Computed values

## ZnNa<sub>2</sub>SiSe<sub>4</sub> [I-42m]
r2SCAN results
calculated least direct gap: 2.52 eV

## HfBa<sub>2</sub>Si<sub>2</sub>O<sub>8</sub> [P-3]
HSE06 results
calculated least direct gap: 5.92 eV
calculated band gap with spin-orbit coupling: 5.78 eV

## YSi3O [P-3m1]
HSE06 results
calculated least direct gap: 1.95 eV

## BeK<sub>2</sub>Si<sub>4</sub> [F-43m]
HSE06 results
calculated least direct gap: 2.23 eV